DFT results

formula; space group; method; remark; net magnetic moment μ [μ_B/atom]
triclinic tantalum cobalt silicide (Ta11CoSi4); P-1; r²SCAN; the magnetic order is undecided; 0.09